Computed values

Ru at the Cd position in cadmium telluride (CdTe) was studied in DFT-HSE06, where its d$_{min}$(Ru–Te), q = +2 equals 2.54 angstrom, its off-center distance of the Ru dopant, charge state +2 equals 0.08 angstrom, its d$_{min}$(Ru–Te), q = 0 equals 2.72 angstrom, its off-center distance of the Ru dopant, charge state 0 equals 0.04 angstrom, its d$_{min}$(Ru–Te), q = -1 equals 2.70 angstrom and its off-center distance of the Ru dopant, charge state -1 equals 0.06 angstrom.